{"formula": "PbSi4C5", "sg": "I-4m2", "xc": "PET-MAD-S 1.6+D3(BJ) (machine-learned potential)", "formation energy [eV per atom]": 0.1}
{"formula": "Lu2InS", "sg": "R-3m", "xc": "HSE06", "density of states within about 0.2 eV of the Fermi level [states/eV per atom]": 0.378, "mean Fermi velocity [10⁵ m/s]": 5.374}
{"formula": "LaAlSeS", "sg": "Pm", "xc": "r2SCAN", "mean electron effective mass [electron masses]": 0.57}
{"formula": "Ru2Pt", "sg": "Immm", "xc": "PBEsol", "lowest optical phonon at the zone centre (negative if imaginary) [cm⁻¹]": 129.8, "electron-phonon coupling constant λ": 0.378, "electrons' mean free path at 300 K [nm]": 7.770}
{"formula": "RuRhAl2", "sg": "Fm-3m", "case": "using the RuNiAl2 cell parameters", "xc": "r2SCAN", "electron-phonon coupling constant λ": 0.107, "electrons' mean free path at 300 K [nm]": 47.88}
{"formula": "ZrTi5O6", "sg": "P-62m", "xc": "LDA", "density of states within about 0.4 eV of the Fermi level [states/eV per atom]": 0.311}
{"formula": "Zn2N", "sg": "Pnnm", "case": "using the Co2N cell parameters", "xc": "r2SCAN", "remark": "without LO-TO splitting", "highest zone-center phonon frequency [cm⁻¹]": 720}
{"formula": "Sc6PtAl2", "sg": "P-62m", "xc": "r2SCAN", "density [g/cm³]": 4.439, "mean distance to the nearest neighbour [Å]": 2.884, "lattice constant a [Å]": 8.022, "lattice constant c [Å]": 3.483, "mean distance from the Sc site to its first shell of neighbours [Å]": 3.199}
{"formula": "Ti4NiPd", "sg": "Cmmm", "case": "using the Ti4PdAu cell parameters", "xc": "PBEsol", "remark": "without LO-TO splitting", "highest zone-center phonon frequency [cm⁻¹]": 283}
{"formula": "FeAu2Cu", "sg": "P4/mmm", "xc": "EAM (force field)", "lowest optical phonon at the zone centre (negative if imaginary) [cm⁻¹]": 67.19}
{"formula": "AuCu3Hg4", "sg": "P4/mmm", "xc": "WC", "density of states within about 0.2 eV of the Fermi level [states/eV per atom]": 0.270}
{"formula": "CoPdZn10", "sg": "C2/m", "xc": "r2SCAN", "mean distance from the Co site to its 12 nearest neighbours [Å]": 2.634}
{"formula": "AcBr2I", "sg": "Cmcm", "case": "+1% uniaxial strain along [010]", "xc": "HSE06", "calculated smallest direct gap [eV]": 3.981}
{"formula": "Cu3SbS2Te2", "sg": "Cmm2", "case": "using the Cu3VS2Te2 cell parameters", "xc": "PET-OMat-S (machine-learned potential)", "remark": "without LO-TO splitting", "highest zone-center phonon frequency [cm⁻¹]": 262}
{"formula": "LiHf4InC2", "sg": "P-6m2", "xc": "PBEsol", "bulk modulus [GPa]": 89}
{"formula": "HfZrN2O", "sg": "I4mm", "xc": "HSE06", "calculated band gap [eV]": 2.8}
{"formula": "Ag2ZnGeTe4", "sg": "I-4", "xc": "r2SCAN", "volume [Å³ per atom]": 31}
{"formula": "LaScPt2Zn", "sg": "I-4m2", "case": "under biaxial strain of -1.5% in the (001) plane", "xc": "HSEsol", "lowest optical phonon at the zone centre (negative if imaginary) [cm⁻¹]": 75.49}
{"formula": "Ga2Se5", "sg": "C2/m", "xc": "r2SCAN+D3(BJ)", "calculated band gap [eV]": 1.4}
{"formula": "HgBe5S3Se3", "sg": "P3m1", "xc": "r2SCAN+D3(BJ)", "formation energy [eV per atom]": -0.9}
{"formula": "CsGaH4", "sg": "F-43m", "xc": "r2SCAN", "volume [Å³ per atom]": 20}
{"formula": "ScTiN", "sg": "P-6m2", "xc": "PET-OMAD-S (machine-learned potential)", "formation energy [eV per atom]": -1.3}
{"formula": "Ni6In5Sn", "sg": "R32", "case": "+0.75% shear strain between [0001] and [1-100]", "xc": "rMS-RPBEl", "density of states within about 0.4 eV of the Fermi level [states/eV per atom]": 0.524}
{"formula": "BaCd2N2", "sg": "P-3m1", "xc": "GAM", "volume [Å³ per atom]": 20}